Computed values

r2SCAN+DMFT at 600 K with a fixed double counting, paramagnetic gives MoMn4C2 (space group Cmcm) a PM-state E_gap (DMFT) of 0.0 eV, an instantaneous local moment from dynamical mean-field theory of 3.8 μ_B and a long-lived local magnetic moment (DMFT) of 3.66 μ_B.
PBEsol+DMFT at 600 K with a fixed double counting, paramagnetic gives rhombohedral Sr2CoRh3 (space group R-3m) (double counting: fixed, bands: pbesol, kelvin: 600) a PM-state E_gap (DMFT) of 0.0 eV, a DFT+DMFT mass enhancement factor of 2.26, a DMFT Sommerfeld coefficient per mole of formula units of 67.2 mJ/(mol K²), a largest long-lived local moment of the paramagnet along a single axis from dynamical mean-field theory of 1.25 μ_B and a largest instantaneous local magnetic moment along one axis from DMFT of 1.73 μ_B.
PBEsol+DMFT at 600 K with a fixed double counting, paramagnetic gives monoclinic Hf2Mo2C3 (space group C2/m) a PM-state E_gap (DMFT) of 0.0 eV, a DFT+DMFT mass enhancement factor of 1.09, a DMFT Sommerfeld coefficient per mole of formula units of 7.5 mJ/(mol K²), a largest instantaneous local magnetic moment along one axis from DMFT of 1.74 μ_B and a largest long-lived local moment of the paramagnet along a single axis from dynamical mean-field theory of 0.11 μ_B.
PBEsol+DMFT at 600 K with a fixed double counting, paramagnetic predicts that monoclinic Pd5Se2 (space group C2/c) has a PM-state E_gap (DMFT) of 0.0 eV, a DFT+DMFT mass enhancement factor of 1.09, a DMFT Sommerfeld coefficient per mole of formula units of 8.5 mJ/(mol K²), a largest instantaneous local magnetic moment along one axis from DMFT of 0.78 μ_B and a largest long-lived local moment of the paramagnet along a single axis from dynamical mean-field theory of 0.04 μ_B.